MACE-MPA-0 (machine-learned potential) predicts that Co4PdFe (Pmm2) (remark: without LO-TO splitting) has a top zone-centre optical mode of 223 1/cm.

mBEEF gives Ag2MnSiSe4 (I-4) a largest atomic spin magnetic moment of 4.406 μB.